compound; space group; system; theory; remark; result; measured
La4AlGa3; Cm; +1% biaxial strain in the (001) plane; DFT-r2SCAN; -; "DOS within ~0.2 eV of E_F 0.829 states/eV per atom; strain energy 1.513 meV/atom; half-trace of the in-plane stress tensor (compression negative) 0.809 GPa"; -
SrAlSn₃; I4mm; -; rev-vdW-DF2; doubtful: this method may have relaxed the cell to another structure than the given one; DOS within ~0.2 eV of E_F 0.429 states/eV per atom; -
Ca₂MgGa₃; R3̄m; lattice fixed to that of Ca₂MgAl₃; DFT-PBEsol; -; "DOS within ~0.2 eV of E_F 0.493 states/eV per atom; unscreened plasma energy averaged over polarisation directions 6.209 eV; Drude ħω_p (ab-plane component) 6.811 eV; unscreened plasma frequency along c 4.781 eV; direction-averaged ρλ 11.21 10⁻¹⁶ Ω m²; basal-plane ρλ 9.980 10⁻¹⁶ Ω m²"; -
SrNiAu₂; R3m; -; LAK; -; "DOS within ~0.2 eV of E_F 0.514 states/eV per atom; Fermi-surface average of v_F 5.390 10⁵ m/s"; -
LaEuPo₂; P4/mmm; shear strain of +2.25% between the [001] and [100] directions; DFT-PBEsol; -; "DOS within ~0.2 eV of E_F 0.508 states/eV per atom; Fermi-surface average of v_F 5.354 10⁵ m/s; spin polarisation near the Fermi level 15.84 %; largest atomic spin magnetic moment 6.885 Bohr magnetons; strain energy 0.644 meV/atom; shear stress σ_s 0.259 GPa"; -
TaRh3; P63/mmc; on the lattice of WRh3; DFT-PBEsol; -; DOS within ~0.2 eV of E_F 0.625 states/eV per atom; -
V₄FeMo₃; Fmmm; -; OFR2; -; DOS within ~0.2 eV of E_F 0.738 states/eV per atom; -
Cu3BiSe4; P-43m; -; DFT (LDA); -; DOS within ~0.2 eV of E_F 0.575 states/eV per atom; -
L12 Fe₃Pt; -; +2.4% (110) biaxial strain, out-of-plane dimension fixed; LDA (VWN); -; "DOS within ~0.2 eV of E_F 1.207 states/eV per atom; Fermi-surface average of v_F 2.888 10⁵ m/s; spin polarisation near the Fermi level -63.53 %; largest atomic spin magnetic moment 2.763 Bohr magnetons"; unstrained Fe3Pt (ordered fcc, Pm-3m): ordered moment 2.7 μB (for Fe)
Sr₂NiCuSb₂; P6̄m2; under biaxial strain of -1.2% in the (0001) plane; r²SCAN+rVV10; -; "DOS within ~0.2 eV of E_F 0.467 states/eV per atom; strain energy 3.623 meV/atom; half-trace of the in-plane stress tensor (compression negative) -2.049 GPa"; -
Nb5Pt3; Cmmm; -; DFT (LDA); -; DOS within ~0.2 eV of E_F 0.751 states/eV per atom; -
V6GeSn; Pm-3; -; DFT (LDA); -; DOS within ~0.2 eV of E_F 1.494 states/eV per atom; -
ZrW₂C; P6₃/mmc; -; optB88-vdW; -; DOS within ~0.2 eV of E_F 0.733 states/eV per atom; -
Cd₄SnSe₅; I4/mmm; uniaxially strained by +2% along [110], zero transverse strain; DFT-r2SCAN; -; "DOS within ~0.2 eV of E_F 0.129 states/eV per atom; strain energy 3.051 meV/atom; uniaxial stress (+ tensile, − compressive) 2.034 GPa"; -
ScZn3; Pm-3m; -; HSEsol; -; "DOS within ~0.2 eV of E_F 0.671 states/eV per atom; Fermi-surface average of v_F 5.748 10⁵ m/s"; -
Rh₃Al₅; P4mm; lattice fixed to that of Ag₃Al₅; DFT-HSE06; -; DOS within ~0.2 eV of E_F 0.414 states/eV per atom; -